Calculated properties

the reaction TiF4* + Al* → TiF3* + AlF* on Al-terminated γ-TiAl(110) precovered with 17.5 Al per nm² (slab cell with a surface area of 1.37 nm²) was studied in harmonic transition-state theory on rev-vdW-DF2 (remark: this method missed its lab check on clean surfaces' barriers; the barrier may be too low, as DFT didn't follow the whole path; may be too fast, as any rise to the separated fragments isn't counted), where its log10 of the forward rate coefficient in s⁻¹ per surface site at 200 °C, for unit coverages of the reactants equals 4.8, its log10 of the forward rate coefficient in s⁻¹ per surface site at 300 °C, for unit coverages of the reactants equals 6.4 and its log10 of the forward rate coefficient in s⁻¹ per surface site at 400 °C, for unit coverages of the reactants equals 7.5.
Within hybrid DFT (HSE06), Hg at the Ti position (Hg$_{Ti}$) in tetragonal SrTiO$_{3}$ (charge -1, spin 1/2, about C1 symmetry, nucleus: Ti with 6 O at 1.86 to 2.03 Å, 3.95 Å from the atom with the most spin) (remark: this charge is never the stable one; some of the distortion may be the host's own) is found to have a ⁴⁷Ti hyperfine matrix eigenvalue with the smallest absolute value of -6.74 MHz, a ⁴⁷Ti principal hyperfine coupling constant (intermediate in magnitude) of -6.83 MHz, a principal value of A(⁴⁷Ti) with the largest magnitude of -11.7 MHz and a core-polarization (CP) term of the ⁴⁷Ti contact hyperfine interaction of 0.68 MHz.
The reaction Zr* + 4 F* + 2 NH3(g) → ZrF2(NH2)2(g) + 2 HF(g) at the added Zr atom (originally bonded to 6 F) on β-ZrF4(100) with one added ZrF4 unit (1.54 nm² cell) was studied in RPBE//r²SCAN+rVV10 (remark: r2SCAN+rVV10 missed its lab check on which materials etch), where its overall reaction energy per atom removed equals 2.34 eV.
Within r²SCAN+rVV10, the etch step (*O)3Si(NH2) + HCl(g) → (*O)3SiCl + NH3(g) (HCl replacing NH2) on α-cristobalite SiO2(101) with 4.9 NH2 per nm² (1.63 nm² cell) (remark: not checked against measurements; a proton is already shared or passed in the adsorbed state; the surface is metastable, as it has a lower form) is found to have a pre-reaction adsorption energy (negative = favorable) of -0.78 eV.
Within r²SCAN+rVV10, a Cl atom (in Cl3Zr; bonded to Zr; accepting an H bond from O; one of 3 alike) of the adsorbed product of the step O-H* + ZrCl4 → O-ZrCl3* + HCl on hydroxylated anatase TiO2(001), with 4.7 terminal OH per nm² (coverage 0.78 per nm²) (remark: the real surface's full reconstruction is left out; the product may have lower forms) is found to have a chlorine–zirconium bond length of 2.44 Å, a length of the hydrogen bond accepted from oxygen, measured between H and the acceptor of 2.27 Å and a height along the surface normal, measured from the adsorbate-free slab's topmost heavy atom of 2.5 Å.
Within DFT (r2SCAN), an O atom (bonded to 2 In and 1 Ga; 3.87 Å from the defect) at an O vacancy (charge 0; the missing O was bonded to 2 In and 1 Ga; nearest metals In at 1.9 Å, In at 2.1 Å, Ga at 2.2 Å, In at 3.6 Å and In at 3.6 Å) in amorphous In-Ga oxide (In:Ga = 2:1) (remark: such values missed their lab check; a learned potential made the glass; it may ionize in a larger cell) is found to have a NQCC C_Q for ¹⁷O of 3.72 MHz and an electric field gradient asymmetry parameter of 0.62.
C at the O position (C$_{O}$) in β-Ga$_{2}$O$_{3}$ (threefold-coordinated O site with two tetrahedral Ga neighbors, charge state -1, 1 unpaired electron, no free-carrier scattering, 1×10²⁰ defects/cm³) was studied in HSE06 (partly with r²SCAN force constants) + T-matrix and Boltzmann transport (remark: the same calculation in r2SCAN missed its lab check on dopants that give free carriers; the defect's scattering is probably a little low; leaves out scattering by the defect's spin or reorientation; the longest shear waves are probably too slow), where its average rate of phonon scattering by defects at 1 THz from bond-stiffness changes alone equals 0.087 ns⁻¹.
polar Pca2₁ ZrO$_{2}$ with cation-site fractions of 6.25% Zn and 6.25% W (σ = 0, Zr$_{28}$Zn$_{2}$W$_{2}$O$_{64}$ SQS (one configuration), homogeneous P reversal through P4_2/nmc) was studied in DFT-PBEsol (remark: the same calculation in r2SCAN+rVV10 missed its lab check; real films switch at far lower fields), where its intrinsic coercive field from the maximum slope of the switching path, forward equals 5.0 MV/cm and its intrinsic coercive field from the maximum slope of the switching path, backward equals 8.4 MV/cm.
wz-AlN:In,Gd with 12.5% In and 12.5% Gd as percentages of all cation sites (zero stress, single Al$_{36}$In$_{6}$Gd$_{6}$N$_{48}$ SQS, homogeneous polarization switching via the nonpolar h-BN-like phase) was studied in DFT-PBEsol (remark: the same calculation in r2SCAN+rVV10 missed its lab check; real films switch at far lower fields), where its intrinsic coercive field from the maximum slope of the switching path, forward equals 26.6 MV/cm and its intrinsic coercive field from the maximum slope of the switching path, backward equals 26.5 MV/cm.
Within rev-vdW-DF2, Zr in place of one Pt atom 4.0 Å below the Si-terminated PtSi(011) surface (axes b < a < c) is found to have a Δz of Zr from the topmost clean-surface atoms (positive outward) of -3.54 Å, a Zr off-centering distance of 0.49 Å, a nearest-neighbor Zr–Si distance of 2.59 Å, a nearest-neighbor Zr–Pt distance of 2.83 Å, a partial charge on Zr from Bader analysis of 1.40 e and a Δr$_{max}$ (host atoms) of 0.37 Å.
Ba at the Al position (Ba$_{Al}$) in zinc-blende AlP was studied in r²SCAN with HSE06 band edges (remark: this method missed its lab check on levels), where its zero-phonon energy for hole capture at a centre of charge -1 equals 1.42 eV, its lattice reorganization energy λ (h⁺ capture, initial q = -1) equals 0.29 eV, its average vibrational quantum for hole capture by a center of charge -1 equals 36 meV, its Huang–Rhys factor (lower bound) for hole capture in the -1 charge state equals 8.1, its classical barrier ΔE$_{b}$ for non-radiative hole capture in the -1 charge state equals 1.11 eV and its emission linewidth at 300 K for hole capture by the -1 charge state equals 0.31 eV.
In at the Mo(110)/Ru(0001) coincidence interface (1 solute per 1.05 nm², 15:16 surface unit cell match, twist angle 24.7°, Ru strain 3% and 0.9%) was studied in DFT-PBEsol (remark: not checked against measurements; an idealized interface, with no sites tried inside the Ru), where its solute binding energy at the most stable site relative to a substitutional site in bulk Mo, negative if bound equals -0.46 eV.
An O atom (bonded to 1 In, 1 Ga and 2 Zn; 2.95 Å from the defect) at an O vacancy holding one H (charge +1; as H on metal; the missing O was bonded to 2 Ga and 1 Zn; nearest metals Ga at 1.7 Å, Zn at 2.1 Å, Ga at 2.8 Å, Zn at 2.9 Å and In at 3.4 Å) in amorphous indium gallium zinc oxide with an atomic ratio of In:Ga:Zn = 2:1:2 was studied in DFT (r2SCAN) (remark: such values missed their lab check; a learned potential made the glass; includes a lasting rearrangement of the glass; the sign means little, as η is near 1), where its NQCC C_Q for ¹⁷O equals 2.35 MHz and its electric field gradient asymmetry parameter equals 0.95.
The reaction W-O + HCl → W-Cl + H-O of one molecule with one W-O bond in amorphous WO3 (at one 1.69 Å bond picked as typical, with the attacked W bonded to 5 O, and the leaving O to 1 W) was studied in rev-vdW-DF2 on r²SCAN+rVV10 geometries (remark: not checked against measurements; a learned potential made the glass; its cells are open ones, with large voids; the search is unsure in glasses with a metal), where its reactant complex energy with respect to the isolated molecule and the empty glass equals 0.17 eV.
Within r²SCAN+rVV10, the reaction Al* + 3 F* + DME(g) → Al vacancy + AlF3(DME)(g) (DME = 1,2-dimethoxyethane) at a top Al atom (originally bonded to 6 F) on alpha-AlF$_{3}$ (01$\bar{1}$2), 6-fold coordinated site (1.92 nm² slab cell) (remark: not checked against measurements) is found to have an overall reaction energy per atom removed of 3.99 eV.
Te at the O position (Te$_{O}$) in ZnO (total spin moment of 0 μB in the +2 charge state and 1 μB in the +1 charge state) was studied in HSE06 + one-dimensional multiphonon theory (remark: a lower electronic state was found; one vibration describes it poorly; from an extrapolated curve; other routes probably dominate; such values missed their lab check badly, and real capture can be far faster), where its direct nonradiative multiphonon electron capture cross section at T = 300 K, initial charge state +2 equals 1.1e-15 cm², its direct nonradiative multiphonon electron capture cross section at T = 150 K, initial charge state +2 equals 2.6e-15 cm², its direct nonradiative multiphonon electron capture cross section at T = 450 K, initial charge state +2 equals 6.5e-16 cm², its nonradiative electron capture coefficient at 300 K, direct multiphonon emission, for a center initially in charge state +2 equals 2.6e-08 cm³/s and its activation energy of the electron capture cross-section near 300 K, charge state +2 equals -0.03 eV.
A C atom (bonded to 2 O and C) of intact adsorbed EtCOOH on F-terminated m-HfO$_{2}$($\bar{1}$11) (18.3 F nm⁻²) (adsorbed at an areal density of 0.76/nm²) was studied in PBEsol ΔSCF on r²SCAN+rVV10 geometries (remark: not checked against measurements; the surface is metastable, as it has a lower form; a bond of the surface opens; less sure, as electrons probably drifted into a level that the hole pulls down), where its core-level shift of C 1s with respect to the C bonded to 2 O and C in gaseous propanoic acid equals 0.92 eV.
Within hybrid DFT (HSE06), Ti at the Zr position (Ti$_{Zr}$) in monoclinic ZrO$_{2}$ [P2$_{1}$/c, No. 14] (charge -1, spin 1/2, about C1 symmetry, nucleus: O with 1 Ti at 2.03 Å and 2 Zr at 2.04 to 2.11 Å, 2.03 Å from the atom with the most spin) is found to have a ¹⁷O HFC principal value A$_{ii}$ (lowest in magnitude) of 0.89 MHz, an intermediate-magnitude principal value of the ¹⁷O hyperfine tensor of 5.46 MHz, an oxygen-17 hyperfine interaction tensor eigenvalue farthest from zero of 7.11 MHz and a core-polarization contribution to the ¹⁷O isotropic hyperfine coupling constant of -0.21 MHz.
Within DFT (r2SCAN), an In atom (bonded to 5 O; 2.84 Å from the defect) at an O vacancy (charge 0; the missing O was bonded to 4 In; nearest metals In at 1.8 Å, In at 2.1 Å, In at 2.2 Å, In at 2.8 Å and In at 3.5 Å) in amorphous In-Ga-Zn oxide (In:Ga:Zn = 4:1:1) (remark: not checked against measurements; a learned potential made the glass; includes a lasting rearrangement of the glass; with the core hole its sign may differ) is found to have an In 1s XPS binding energy shift (initial-state approximation) referenced to the mean of all In sites in the defect-free film of 0.05 eV and an initial-state In 1s core-level binding energy shift relative to the same atom in the defect-free structure of 0.26 eV.
Within DFT (r2SCAN), an O atom (bonded to 1 In and 2 Ga at 1.83 to 2.09 Å) in amorphous In-Ga-Zn oxide (In:Ga:Zn = 3:2:1) (defect-free, quenched sample 3) (remark: such values missed their lab check; a learned potential made the glass) is found to have a NQCC C_Q for ¹⁷O of 4.39 MHz and an electric field gradient asymmetry parameter of 0.54.
Within rev-vdW-DF2, an ordered monolayer of the alkene C20H40 (C-H* + R-CH=CH2 → C-CH2CH2R*, R = octadecyl) on diamond(111) surface whose top C atoms each carry one H (3.65 × 10¹⁴ molecules/cm², 1 per cell) is found to have a number of tail bonds in the gauche conformation of 0 per cell, an average number of molecule–surface bonds of 1 per molecule and a bond length from the molecule's C to the surface's C of 1.58 Å.
Within PBEsol ΔSCF on r²SCAN+rVV10 geometries, a surface Pt atom (bonded to 9 Pt, and to C of the adsorbate; 1.1 Å below the adsorbate-free surface's top heavy atom) beside the adsorbed product of the step Ru(dmbd)(CO)3 → Ru(dmbd)(CO)2* + CO* (dmbd = 2,3-dimethylbutadiene) on Pt(111), with a quarter layer of O in fcc hollows (2×2) (coverage 0.94 per nm²) (remark: its lab check passed, but had no case like this; the program warned about the relaxation's electronic state; the product may have lower forms) is found to have a Pt 4f7/2 core-level binding energy relative to E$_{F}$ (calibrated against one experimental peak) of 72.17 eV and a Pt 4f7/2 CLS relative to the substrate component of 1.11 eV.
Pd at the Al position (Pd$_{Al}$) in ordered AlSb$_{0.125}$As$_{0.875}$ [F$\bar{4}$3m, No. 216] (ordered alloy, 16e Wyckoff site, mixed As3Sb1 coordination shell, average bond length 2.49 Å) was studied in r²SCAN with HSE06 band edges (remark: less sure for a partly filled d or f shell; a charge may not be stable; a lower state may be missing), where its (-/2-) double acceptor level above the valence band equals 1.63 eV and its (-/2-) double acceptor level below the conduction band equals 0.02 eV.
a single Mn adatom on the Mo(211) surface was studied in DFT-PBEsol (remark: the same calculation in r2SCAN+rVV10 missed its lab check on metal adatoms), where its adatom binding energy relative to the free atom (negative = bound) equals -4.155 eV.
An O atom (bonded to 1 Ga and 2 Zn; 3.79 Å from the defect) at an O vacancy holding two H (charge +2; as one H on metal and a hydroxyl; the missing O was bonded to 2 Ga and 2 Zn; nearest metals Ga at 1.7 Å, Ga at 2.3 Å, Zn at 2.4 Å, Zn at 2.5 Å and Ga at 3.5 Å) in amorphous gallium zinc oxide with an atomic Ga:Zn ratio of 2:1 was studied in HSE06 on r²SCAN geometries (remark: such values missed their lab check; a learned potential made the glass), where its NQCC C_Q for ¹⁷O equals 4.46 MHz.
Within RPBE, a supported Pt_2 cluster on θ-TaN(0001) terminated by a complete NH layer at the next N positions (adsorbed without reacting with the surface) (remark: the same calculation in r2SCAN+rVV10 missed its lab check; another search's cluster is lower in this method; rests on an intact structure that is metastable against reacting with the surface; an idealized termination) is found to have an E$_{upright}$/heaped − E$_{flat}$ of -1.02 eV.
Co in an interstitial position (Co$_{i}$) in ZnInGaO$_{4}$ [R3m, No. 160] was studied in hybrid DFT (HSE06) (remark: a lower state may be missing; less sure for a partly filled d or f shell; the host's gap may be too narrow; this method missed its lab check), where its (2+/+) double donor level above the valence band equals 2.88 eV and its (2+/+) double donor level below the conduction band equals 0.18 eV.
the aqueous cleavage of the Si-O bond of Si(OH)F2-OSiH3 (a cluster model of SiO2) by HF (no further explicit waters, etchant at 1 mol/L, associative path) was studied in ωB97M-V/SMD//B3LYP-D4 (remark: this method missed its lab check), where its Gibbs free energy of the reactant complex relative to the separated reactants at 25 °C equals 9.9 kJ mol⁻¹, its relative Gibbs energy of TS1 (Si-F bond forming and H transfer, 25 °C, separated reactants taken as zero) equals 94.9 kJ mol⁻¹, its free energy of intermediate 1 (adduct) at 25 °C with respect to the separated reactants equals 1.9 kJ mol⁻¹, its Gibbs free energy of the second transition state (H transfer) relative to the separated reactants at 25 °C equals 92.7 kJ mol⁻¹, its ΔG of the second intermediate vs. separated reactants (adduct, 25 °C) equals 17.5 kJ mol⁻¹ and its G(product complex) − G(separated reactants) at 25 °C equals 1.8 kJ mol⁻¹.
Within DFT (r2SCAN), an undercoordinated C site (three Si neighbors, one dangling bond) to which S has been added near the boundary between SiO$_{2}$ and the polar planes of 4H-SiC (interface 2 (SiO$_{2}$ on the carbon face, (000$\bar{1}$), of 4H-SiC), 0.9 Å into the 4H-SiC) (remark: one site in one model; shallow levels aren't counted; a lower structure may be missing; its depth differs with its charge) is found to have a trap charge state in equilibrium with E$_{F}$ at E$_{v}$ of 4H-SiC of 1 e and a thermodynamically stable charge state with the Fermi level at the 4H-SiC CBM of -1 e.
The reaction O-H* + O-Zr(C5H5)(NMe2)2* → (O)2Zr(C5H5)(NMe2)* + HNMe2 (later ligand exchange; following O-H* + ZrCp(NMe2)3 → O-Zr(C5H5)(NMe2)2* + HNMe2; the grafted Zr is bonded to one O of the surface; one surface proton has also moved) on amorphous Ta2O5 with 4.7 OH per nm² (1.27 nm² cell) was studied in RPBE//r²SCAN+rVV10 (remark: not checked against measurements; one patch of a glass that a learned potential made; the starting surface has a lower form), where its energy of reaction to the separated products equals -0.21 eV, its reaction energy to separated products at the most favorable site found equals -0.63 eV, its ΔE(ads. products), pre-desorption reaction energy equals 0.13 eV and its E$_{des}$ (product) equals -0.34 eV.
Within rev-vdW-DF2, *RuH(PF$_{3}$) → *Ru(PF$_{3}$) + *H on the Al/Ru-terminated RuAl(110) facet (remark: the barrier may be far too high, as the path may not begin at the reactant's lowest pose) is found to have a transition-state Ru–H bond length for the bond being broken of 2.66 Å, an imaginary frequency of the transition state (magnitude, rigid slab) of 454 cm⁻¹, a q$_{Bader}$(ads) at the TS of -0.99 e and a zero-point energy contribution to the forward activation barrier of -0.05 eV.
interstitial H in amorphous In-Ga-Zn oxide (In:Ga:Zn = 10:1:1) (mean over 11 sites with 2 In around the site) was studied in hybrid DFT (HSE06) (remark: a learned potential made the glass; not checked against measurements; in r2SCAN it would probably ionise first at some sites), where its lowest single-jump barrier, M–H → M′–H, charge -1 equals 0.92 eV.